Simulation summary

terlinguaite (Hg2OCl), at 300 K by DFT-r2SCAN -> lattice thermal conductivity within one 100 nm grain (a) 0.80 W/(m K), lattice thermal conductivity within one 100 nm grain (b) 0.90 W/(m K), lattice thermal conductivity within one 100 nm grain (c) 0.78 W/(m K)
P2Te2O9 [Cc], at 600 K by DFT-r2SCAN -> lattice thermal conductivity within one 100 nm grain (a) 1.6 W/(m K), lattice thermal conductivity within one 100 nm grain (b) 1.1 W/(m K), lattice thermal conductivity within one 100 nm grain (c) 1.1 W/(m K)